vacancy-ordered double perovskite Br6Rb2Sn, under biaxial strain of +0.75% in the (001) plane / r²SCAN / density ρ: 4.080 g/cc / average nearest-neighbour interatomic distance: 2.885 angstrom / shortest Br–X distance (X in the first shell): 2.618 angstrom / maximum first-shell bond length around bromine: 2.626 angstrom / strain along the (001) plane normal: -0.773 %
ZB AsGa, +1.5% [001] uniaxial strain / r²SCAN / density ρ: 5.245 g/cc / average nearest-neighbour interatomic distance: 2.459 angstrom / shortest As–X distance (X in the first shell): 2.459 angstrom / maximum first-shell bond length around arsenic: 2.459 angstrom / mean lateral strain ε_lat: -0.432 %; vs observed: unstrained AsGa (zincblende, F-43m): density 5.32 g/cm³ (300 K)